DFT results

InSc2Rb3S6 (C2/m, #12) / r2SCAN / r2SCAN gap without SOC 2.15 eV
K2Cd2TeO6 (C2/m) / r2SCAN / energy above the hull (EAH) 0.0 meV per atom / atomization energy per atom 3.59 eV atom⁻¹ / crystal density 5.06 g/cm³ / ΔH_f (incl. SOC) -1.480 eV atom⁻¹
Ca2Rh5InSi2 (P4/mbm) / r2SCAN / lightness (L*) 78 / CIELAB red-green coordinate a* 2 / colour coordinate b* 8 / colour coordinate C* (CIELAB) 8
PuAuRbSe3 (Cmcm, #63) / HSE06 / calculated direct gap E_g^dir 0.84 eV